DFT results

RuO adsorbed on Ru(0001) precovered with 15.7 Si per nm², 1.02 nm² cell
functional: r2SCAN+rVV10//rev-vdW-DF2
remark: the same calculation in rev-vdW-DF2 missed its lab check on clean surfaces; the layer is metastable
ΔEf (vs. Ru(s), H2O(g), H2(g)): -0.64 eV
coverage-induced change in adsorption energy from the clean surface (positive if weaker): -1.95 eV

substitutional N at the O site in amorphous InGaZnO4 quenched at 270 K/ps, mean over 4 sites with 1 In + 1 Ga + 2 Zn around the defect's anion, Fermi level at the conduction band minimum, against ½N2 and ½O2
functional: DFT-HSE06
remark: a learned potential made the glass; not checked against measurements, and a related check on crystals missed; a single hole may be bound too weakly
formation energy in charge state 0: 4.84 eV